Calculated properties

Task: estimate the optB88-vdW//r²SCAN+rVV10 result for the reaction O-H* + HfCl4 → O-HfCl3* + HCl at a full inhibitor layer of aniline (bound by aniline + NH2* → C6H6N* + NH3; 3.8 per nm²), less one molecule per cell, on aminated m-HfO₂(001) (3.8 μ-NH₂ and 3.8 μ-OH per nm²) (1.06 nm² surface unit cell) (remark: not checked against measurements; from a constrained structure, not a true saddle; the products lie above the transition state; the slab has a lower form).
Answer: transition-state energy (relative to the separated reactants) -0.90 eV and shift of the transition-state energy by the inhibitor (inhibited less uninhibited surface, each at its best site) 0.14 eV